DFT results

Compound; Space group; Case; Theory; Remark; Result; expt.
Ca3Pb3Bi6Te16; R-3m; (0001) surface; r2SCAN+rVV10; -; surface formation energy 0.17 J m-2; -
CoFe₃N₄; P-43m; (110) slab; r²SCAN; -; surface formation energy 1.56 J m-2; -
NdCu₃Se₂S; Pnma; -; HSE06+D3; 4f moments left out; magnetic moment 0.00 μ_B/atom; -
PtCuBe₂; P4/mmm; (110) slab; r²SCAN; -; E_vac − EF 4.24 eV; -
Hf₆W₃Mo₂Re₆Zn; R-3m; -; r²SCAN; with spin-orbit coupling; formation energy ΔEcp relative to the most competing phases 37 meV atom⁻¹; -
garnet-type Li₃Eu₃Te₂O₁₂; -; -; r²SCAN; -; "ρ_calc 6.38 g/cc; formation energy ΔEcp relative to the most competing phases -45 meV atom⁻¹; E_coh 4.80 eV/atom"; -
CuV3O9; P-6c2; -; HSE; -; calculated smallest direct gap 2.25 eV; -
Ag₄TiSnS₆; P3; -; r2SCAN+rVV10; -; volume 20.4 A^3/atom; -
Zn₂NiFe₃O₈; C2/m; -; r2SCAN+U; -; bulk modulus 183 GPa; -
Ni₇In₄Ge₃; P6/m; -; r²SCAN; -; bulk modulus 127 GPa; -
CsZr₂W₇Si₁₈N₃₆; P-6m2; -; r²SCAN; -; magnetic moment 0.00 μ_B/atom; -
Ca8Pa7TeF48; I4mm; -; r²SCAN; -; "ρ_calc 3.53 g/cc; formation energy ΔEcp relative to the most competing phases 119 meV atom⁻¹; E_coh 5.61 eV/atom"; -
K₄ZnO₃; P-1; (010) slab; r²SCAN; -; E_vac − E_VBM 2.18 eV; -
6H-barium metagermanate; P6₃/mmc; (11-26) slab; r²SCAN; -; surface formation energy 0.87 J m-2; -
Ti₃SiB₄; P-6m2; -; r²SCAN; -; E_f -0.97 eV/atom; -
AgScHfSe4; Imma; -; HSE; -; magnetic moment 0.00 μ_B/atom; -
Be₉Sc₂N₈; P6₃/mmc; neutral nitrogen vacancy, N-rich conditions; r²SCAN; -; ΔEf 4.14 eV; -
Bi2Se2S; P-3c1; (0001) surface; r2SCAN+rVV10; -; E_vac − E_VBM 6.03 eV; -
stannous phosphite; R3; -; r²SCAN; -; calculated band-gap energy 4.42 eV; -
Zn₂MoO₄; P4₁22; -; r²SCAN; -; E_f -1.75 eV/atom; -
Cd₂Ni(BF₄)₂F₆; P-3; -; HSE; -; calculated band-gap energy 4.12 eV; -
Mg₃Be₈Al₆GeSiN₁₆; P3m1; -; r2SCAN, without spin-orbit coupling, averaged at 300 K; -; avg. mh* 1.91 mₑ; -
SmAlO3; R-3c; (02-21) surface; r²SCAN; -; surface formation energy 1.72 J m-2; -
NdCo2Si2; I4/mmm; (105) surface, no spin; r²SCAN; -; surface formation energy 1.82 J m-2; -
W₅Mo₄Re₃Si₂₄; C2/m; -; r²SCAN; -; E_f -0.35 eV/atom; -
MgPd₂Sb; Fm-3m; -; r2SCAN+rVV10; -; magnetic moment 0.00 μ_B/atom; -
Bi₆Zr₉Te₁₆; P-1; -; r2SCAN+rVV10; -; volume 32.3 A^3/atom; -
Zr2NbN3; I4/mmm; -; r²SCAN; -; "modulus of rigidity (G) 144 GPa; Young's modulus 368 GPa"; -
In₂Te; P-3m1; -; r2SCAN+rVV10; -; E_f -0.27 eV/atom; In2Te (orthorhombic, Pnnm): formation enthalpy = -79.9 kJ/mol (298 K)
Ga₂Al₄O₉; C2/m; -; r²SCAN; -; volume 9.7 A^3/atom; -
SrLaInS4; Pmc21; -; r2SCAN+rVV10; -; "modulus of rigidity (G) 24 GPa; Young's modulus 65 GPa"; -
Tc₃Si; P4₂/n; -; GGA-PBEsol; -; "ρ_calc 9.77 g/cc; formation energy ΔEcp relative to the most competing phases 56 meV atom⁻¹; D(EF) 0.78 per eV per atom"; Tc3Si (phase not stated): density = 9.822 g/cm³ (X-ray)